{"compound": "gas-phase dissociation ZrCl3(NHtBu)⁻ → ZrCl2(NHtBu) + Cl⁻", "method": "ωB97M-V//ωB97X-D3(BJ)", "remark": "not checked against measurements", "ΔE_diss(0 K) [eV]": 2.51}
{"compound": "gas-phase reaction Pd(iPrCp)2 → Pd(iPrCp) + iPrCp", "method": "a collision-limit estimate on ωB97M-V//PBE0-D3(BJ)", "remark": "not checked against measurements; a ground state's spin is unsure", "log10 of an upper bound on the high-pressure rate constant in s⁻¹ at 200 °C": -5.3, "log10 of an upper bound on the high-pressure rate constant in s⁻¹ at 300 °C": -0.7, "log10 of an upper bound on the high-pressure rate constant in s⁻¹ at 400 °C": 2.6}
{"compound": "Mo(C6H6)* → Mo* + C6H6* on the Si-terminated (110) surface of Mo3Si", "method": "optB88-vdW//rev-vdW-DF2", "remark": "this method puts whole depositions too far uphill", "reaction energy with each species adsorbed separately [eV]": 1.64}
{"compound": "isolated neutral Se–Re atom pair", "system": "lowest-energy state found, with respect to the isolated atoms", "method": "scalar-relativistic MP2", "remark": "not checked against measurements; lacks spin-orbit coupling, which matters here", "interatomic potential energy U(r) at r = 1 Å [eV]": 200.4, "interatomic potential energy U(r) at r = 1.1 Å [eV]": 126.8, "interatomic potential energy U(r) at r = 1.2 Å [eV]": 80.45, "interatomic potential energy U(r) at r = 1.3 Å [eV]": 50.83, "interatomic potential energy U(r) at r = 1.4 Å [eV]": 30.85, "interatomic potential energy U(r) at r = 1.5 Å [eV]": 17.93}
{"compound": "amorphous SiO2 with 4.1 Si-CH3 per nm²", "system": "O atom (in C5H10O2; bonded to H and C) of reacted tBuCOOH (turned into C6H13O2 (with CH3 from the slab, on Si)), coverage 0.69 per nm²", "method": "r2SCAN ΔSCF on r2SCAN+rVV10 geometries", "remark": "its lab check passed, but had no case like this; one small patch, and a learned potential made the glass; other products may be lower", "E_B(O 1s) (adsorbate-free surface E_vac = 0, calibrated to one experimental line) [eV]": 537.83, "O 1s binding energy shift relative to the substrate peak [eV]": 0.50, "initial-state contribution to the O 1s core-level shift relative to the substrate peak [eV]": 0.12, "final-state term of ΔE_B(O 1s) relative to the substrate peak [eV]": 0.38}
{"compound": "amorphous InGaZnO4 of low density (5.24 g/cm³)", "system": "Zn atom (bonded to 4 O; 3.75 Å from the defect) at an O vacancy holding one H (charge -1; as H on metal; the missing O was bonded to 2 In and 1 Ga; nearest metals Ga at 1.8 Å, In at 2.2 Å, In at 2.5 Å, Ga at 3.2 Å and In at 3.5 Å)", "method": "r2SCAN", "remark": "such values missed their lab check; a learned potential made the glass; metals trap two of the electrons, and in HSE06 such forms are almost never as stable as charge +1; includes a lasting rearrangement of the glass", "C_Q(⁶⁷Zn) [MHz]": 26.3, "electric field gradient asymmetry parameter": 0.34}
{"compound": "amorphous ternary oxide containing indium and zinc in a mole ratio of 1 to 1", "system": "O atom (bonded to 1 In and 2 Zn; 2.94 Å from the defect) at interstitial H (charge +1; as a hydroxyl; nearest metals In at 2.6 Å, Zn at 2.6 Å, In at 2.7 Å, In at 2.9 Å and In at 3.0 Å)", "method": "HSE06 on r2SCAN geometries", "remark": "such values missed their lab check; a learned potential made the glass; includes a lasting rearrangement of the glass", "¹⁷O NMR quadrupolar coupling parameter C_Q [MHz]": 4.80}
{"compound": "gas-phase reaction HfCl3(NEt2) → HfCl3(NHEt) + C2H4", "method": "transition-state theory on r2SCAN-D4//PBE0-D3(BJ)", "remark": "not checked against measurements", "log10 k_uni (s⁻¹) in the high-pressure limit at 200 °C": -20.8, "log10 k_uni (s⁻¹) in the high-pressure limit at 300 °C": -14.9, "log10 k_uni (s⁻¹) in the high-pressure limit at 400 °C": -10.6}
{"compound": "pristine W(110)", "system": "reaction [C4H7O]* + Hf(OtBu)4 → OtBu* + [C4H7O]Hf(OtBu)3* (Hf(OtBu)4 = tetrakis(tert-butoxo)hafnium) at a full inhibitor layer of butanal (bound by butanal → C4H7O* + ½ H2; 4.0 per nm²), less one molecule per cell,, 1.48 nm² supercell, gas pressure 10 Pa", "method": "transition-state theory on r2SCAN+rVV10", "remark": "not checked against measurements; from a constrained structure, not a true saddle; the final products' energy is unknown; with estimated vibrations", "log10(r_net / s⁻¹) per site at 150 °C, competing reactions neglected": -27.7, "log10(r_net / s⁻¹) per site at 250 °C, competing reactions neglected": -23.8, "log10(r_net / s⁻¹) per site at 350 °C, competing reactions neglected": -21.1}
{"compound": "bare NiSi(010), in the setting Pnma, whose b is the shortest axis versus amorphous SiO2 with 4.1 OH per nm²", "system": "initial uptake of HfCl4 with no inhibitor, precursor pressure of 10 Pa", "method": "transition-state theory on r2SCAN+rVV10 (no better than guessing on published processes)", "remark": "this method missed its lab check on sticking probabilities; first steps on ideal surfaces, not a film's selectivity; one patch of a glass that a learned potential made; the limits are for a further step that takes 1 s or no time; the slab has a lower form; this approach missed its lab check on selectivity; uptake on NiSi(010) may be too high", "lower limit of log10 of the uptake rate on NiSi(010) over that on SiO2 at 350 °C": -3.8, "upper end of the estimated range of log10 of the NiSi(010)-to-SiO2 uptake rate ratio at 350 °C": 0.0}
{"compound": "SiMe3(NMe2) adsorbed on bare β-Ga2O3(010)", "system": "coverage 0.73 × 10¹⁴ cm⁻², molecular state", "method": "RPBE-D3//r2SCAN+rVV10", "remark": "not checked against measurements; the surface is metastable, as it has a lower form", "adsorption energy (negative if bound) [eV]": -1.65}
{"compound": "a-Al2O3 (7.2 F/nm²)", "system": "surface O atom (bonded to 2 Al, and to O of the adsorbate; 2.0 Å below the adsorbate-free surface's top heavy atom) beside adsorbed atomic O, surface concentration Γ = 0.90 nm⁻²", "method": "r2SCAN ΔSCF on r2SCAN+rVV10 geometries", "remark": "its lab check passed, but had no case like this; one small patch, and a learned potential made the glass; the surface is metastable, as it has a lower form; a bond of the surface opens", "E_B(O 1s) (adsorbate-free surface E_vac = 0, calibrated to one experimental line) [eV]": 539.63, "O 1s binding energy shift relative to the substrate peak [eV]": 1.91, "initial-state contribution to the O 1s core-level shift relative to the substrate peak [eV]": 1.78, "final-state term of ΔE_B(O 1s) relative to the substrate peak [eV]": 0.13}
{"compound": "amorphous ternary oxide containing indium and zinc in a mole ratio of 5 to 1", "system": "O atom (bonded to 4 In; 2.59 Å from the defect) at interstitial H (charge -1; as H on metal; nearest metals In at 1.8 Å, In at 2.6 Å, In at 2.7 Å, In at 3.0 Å and In at 3.1 Å)", "method": "HSE06 on r2SCAN geometries", "remark": "such values missed their lab check; a learned potential made the glass; usually not the lowest form at this charge", "¹⁷O NMR quadrupolar coupling parameter C_Q [MHz]": -2.60}
{"compound": "Al(C2H5)2Cl adsorbed on Al-terminated γ-TiAl(110)", "method": "rev-vdW-DF2", "remark": "some starts fell apart, so it may be short-lived", "d_min(Al_ads-Al_surf) [Å]": 2.65, "nearest-neighbour Al_ads–Ti_surf distance [Å]": 2.79, "nearest-neighbour C_ads–Al_surf distance [Å]": 2.14, "nearest-neighbour Cl_ads–Al_surf distance [Å]": 2.37, "longest Al-C bond length in the adsorbate [Å]": 2.35, "intra-adsorbate C–C bond length [Å]": 1.53}
{"compound": "hawleyite (CdS)", "system": "interstitial Mo atom, Δμ_i = 0 for all elements, relative to the elemental phases", "method": "HSE06", "remark": "a lower state may be missing; a hybrid suits this metal reservoir poorly; not checked against measurements", "defect formation energy E^f for a mid-gap Fermi level [eV]": 2.71, "equilibrium charge state for a mid-gap Fermi level [e]": 3, "defect formation energy of the +4 charge state for E_F at the valence band edge [eV]": -0.74, "defect formation energy of the +3 charge state for E_F at the valence band edge [eV]": -0.45, "defect formation energy of the +2 charge state for E_F at the valence band edge [eV]": 0.61, "defect formation energy of the +1 charge state for E_F at the valence band edge [eV]": 2.02}
{"compound": "Si0.5Ge0.5(100)-(2×1) slab whose dimer atoms each carry one H", "system": "Zn atom (in C2H5Zn; bonded to C, and to Ge of the surface) of reacted ZnEt2 (split into C2H5Zn (on Ge) and C2H5 (on Si)), surface concentration Γ = 0.82 nm⁻²", "method": "r2SCAN+rVV10", "remark": "one random arrangement of the alloy; other products may be lower", "zinc–carbon bond length [Å]": 1.94, "Zn–Ge(surf) bond length [Å]": 2.36, "height relative to the topmost heavy atom of the surface before adsorption [Å]": 2.4}
{"compound": "a Ti vacancy in a stack of monoclinic ZrO2(010) between TiN(001) electrodes with 5.5 more O per nm²", "system": "in the electrode's outer plane at interface 1, at a site bonded to 5 N + 1 O, 9.2×10¹³ per cm²", "method": "LAK", "remark": "one site in one model; only its sign was checked against measurements", "shift in electron barrier height (positive if the EWF increases) [eV]": -0.02}
{"compound": "2H-MoSe2:Nb (P63/mmc, 12.5% Mo-site substitution, [Nb] = 2.0×10²¹ cm⁻³)", "system": "neutral dopants periodically arranged in the layered bulk, cell fixed to the undoped r2SCAN+rVV10 one, spin-orbit interaction omitted", "method": "TASK on r2SCAN+rVV10 geometries", "remark": "the same calculation in HSE06 missed its lab check", "conductivity effective mass along c for the undoped host with rigid bands at the same hole concentration [mₑ]": 1.59, "optical effective mass in the plane normal to c of the pure host with the Fermi level rigidly shifted to give the same hole density [mₑ]": 0.857}
{"compound": "an isolated pair of neutral O and I atoms", "system": "lowest electronic state found, relative to the separate atoms", "method": "scalar-relativistic LDA", "remark": "not checked against measurements", "interatomic potential energy U(r) at r = 1.8 Å [eV]": -4.098}
{"compound": "an antiparallel bilayer of HfSe2 sliding from AbC AcB to AbC BaC stacking", "system": "under a vertical pressure of 8 GPa, sites lettered from the bottom, anions in capitals", "method": "rev-vdW-DF2", "remark": "not checked against measurements; sensitive to the choice of valence shells", "shear domain wall energy (Frenkel-Kontorova model) [eV/nm]": 1.372, "tensile domain-wall energy per unit length in the FK model [eV/nm]": 2.146, "Frenkel–Kontorova width of a tensile-type domain wall [nm]": 3.24}
{"compound": "YRh2Si", "space_group": "P63/mmc", "system": "r2SCAN structure", "method": "HSE06", "resistivity–mean free path product for transport along a, constant-λ approximation [×10⁻¹⁶ Ω m²]": 71.0, "c-axis ρ₀λ figure of merit in the constant-mean-free-path approximation [×10⁻¹⁶ Ω m²]": 12.3, "resistivity × mean free path (constant MFP, based on direction-averaged conductivity) [×10⁻¹⁶ Ω m²]": 27.4}
{"compound": "gas-phase insertion Ti(N(CH3)2)2Cl2 + SiH2 → Ti(N(CH3)2)2(SiH2Cl)Cl", "method": "ωB97X-D3(BJ)", "ΔS_r(T = 298 K, P = 1 bar) [J/(mol K)]": -157.9, "ΔZPVE from reactants to products [kJ mol⁻¹]": 16.0}
{"compound": "clean copper (100) surface", "system": "ordered monolayer of the alkyne C6H10 (R-C≡CH → RCC* + ½ H2, R = butyl)", "method": "optB88-vdW on rev-vdW-DF2 geometries", "remark": "this kind of calculation missed its lab check", "most stable coverage by energy per molecule (among 3.94, 4.51 and 5.26) [molecules/nm²]": 3.94}
{"compound": "the gas-phase dissociative ionization e⁻ + GeMe2(CF3) → GeMe2⁺ + CF3 + 2 e⁻", "method": "ωB97M-V//ωB97X-D3(BJ)", "remark": "not checked against measurements", "thermochemical reaction threshold ΔE(0 K) [eV]": 9.97}